1. unsupported 6-cation-layer Hf0.5Zr0.5O2 (001) slab cleaved from the monoclinic P21/c phase, Hf and Zr in alternate planes, with 2 HCl taken up on each face per 27 Å² cell: one-shot HSE06 on r2SCAN+rVV10 orbitals and geometries (remark: not checked against measurements; sensitive to the arrangement of H) ionisation potential shift relative to the clean slab (measured from the bulk valence band maximum, averaged over the two faces) 1.29 eV
2. isolated slab with 8 metal-atom layers built from bulk ferroelectric Pca21 ZrO2 in the (111) orientation, polar axis c, with 1 × (OH⁻ added on the positive face and H⁺ added on the negative face) per 46 Å² cell: one-shot HSE06 on r2SCAN+rVV10 orbitals and geometries (remark: not checked against measurements; sensitive to the arrangement of H) ionisation potential shift relative to the clean slab (measured from the bulk valence band maximum, averaged over the two faces) -0.76 eV
3. isolated slab with 8 metal-atom layers built from bulk ferroelectric Pca21 HfO2 in the (111) orientation, polar axis c, with 1 × (OH⁻ added on the positive face and H⁺ added on the negative face) per 45 Å² cell: one-shot HSE06 on r2SCAN+rVV10 orbitals and geometries (remark: not checked against measurements; sensitive to the arrangement of H) ionisation potential shift relative to the clean slab (measured from the bulk valence band maximum, averaged over the two faces) -0.63 eV